At the RPBE//r²SCAN+rVV10 level, the reaction Ga(CH3)3(g) → Ga(CH3)2* + CH3* (dissociative adsorption; Ga(CH3)2 goes to the N rest atom and CH3 to the In adatom) at an adatom and the nearest rest atom (bare In and bare N) on InN(0001̄)-(2×2)-In_ad, clean surface (surface cell area 1.30 nm²) (remark: not checked against measurements) shows an adsorption energy before reaction (negative if bound) of -0.61 eV and a reaction energy from separated reactants to product of -1.95 eV.
According to rev-vdW-DF2//r²SCAN+rVV10, the reaction O-GaEt2* + H2O → O-GaEt(OH)* + C2H6 (co-reactant's ligand exchange; following O-H* + GaEt3 → O-GaEt2* + C2H6; the grafted Ga is bonded to one O and one OH of the surface) on hydroxylated rutile SnO₂(110) (4.7 terminal OH nm⁻², 4.7 bridging OH nm⁻²) (surface cell area 1.29 nm²) (remark: not checked against measurements; sensitive to the slab's thickness) has an adsorption energy before reaction (negative if bound) of -0.71 eV, an energy change on going from the separated reactants to the separated products of -1.17 eV, a ΔE_rxn from the separated reactants to the separated products, at the most favourable site found of -1.32 eV, an energy change from separated reactants to products still adsorbed on the surface of -1.37 eV and an E_des of the gaseous product of 0.19 eV.
According to HSE06-D3(BJ)//r²SCAN+rVV10, the etch step (*Ge)(*Si)(*SiH)GeH + HF(g) → (*Ge)(*SiH)GeHF + *SiH (HF breaking the Ge-Si back bond) on H-terminated Si₀.₅Ge₀.₅(100)-(2×1) with one H per dimer atom (Ge site, starting neighbours H 1.54 Å, Si 2.40 Å, Si 2.46 Å, Ge 2.44 Å, the 2.40 Å bond breaks, 1.22 nm² surface cell) (remark: not checked against measurements; one random arrangement of the alloy) has a reactant adsorption energy (negative if bound) of -0.19 eV and a product energy relative to the separated reactants of 0.41 eV.
At the HSE06-D3(BJ)//r²SCAN+rVV10 level, the reaction O-H* + BCl3 → O-BCl2* + HCl (first ligand exchange) on hydroxylated m-HfO₂(1̄11) with 2.3 terminal and 2.3 bridging OH per nm² (1.31 nm² surface cell) (remark: not checked against measurements; includes a rearrangement of the surface; other bonds change too) shows a reactant adsorption energy (negative if bound) of -2.48 eV.
According to RPBE//r²SCAN+rVV10, the reaction SiH(NMe2)3 → SiH(NMe2)2* + NMe2* (dissociative adsorption) on fully dehydroxylated α-quartz SiO₂(0001) surface terminated by siloxane bridges (1.44 nm² surface cell) (remark: not checked against measurements) has a reactant adsorption energy (negative if bound) of 0.36 eV.
At the r²SCAN+rVV10 level, the etch step CF3I(g) → CF3 (on 1 Ga) + I (on 1 Ga), where the CF3 is held only through its F, with no bond from its C to the surface (CF3I breaking its C-I bond) on (101̄0) face of GaN with no preadsorbed species (0.99 nm² supercell) (remark: not checked against measurements) shows a reactant adsorption energy (negative if bound) of -1.00 eV.
At the HSE06-D3(BJ)//r²SCAN+rVV10 level, the ligand transfer F* + AlCl2(CH3) → Cl* + AlFCl(CH3), which hands Cl to a top Zr atom (originally bonded to 5 F and 3 O) on F-terminated m-ZrO₂(1̄11) (18.0 F nm⁻²) (surface unit cell of 1.33 nm²) (remark: not checked against measurements; the starting site has a lower form; the surface is metastable, as it has a lower form) shows an adsorption energy before reaction (negative if bound) of -1.58 eV, an energy change of reaction, separated reactants to products after desorption of 0.11 eV, a reaction energy with products still adsorbed, relative to the separated reactants of -1.54 eV and a desorption energy (E_des) of the gas-phase product of 1.65 eV.
According to HSE06-D3(BJ)//r²SCAN+rVV10 with a ωB97M-V cluster correction, the etch step (*Ge)GeH2(OH) + H(g) → *Ge• + GeH3(OH)(g) (H• breaking the last Ge-Ge back bond) on Ge(111), with one H on each top Ge atom (1.25 nm² cell) (remark: not checked against measurements) has an adsorption energy before reaction (negative if bound) of 0.04 eV, an energy change of reaction, separated reactants to products after desorption of -0.92 eV, a reaction energy with products still adsorbed, relative to the separated reactants of -1.22 eV and a desorption energy (E_des) of the gas-phase product of 0.30 eV.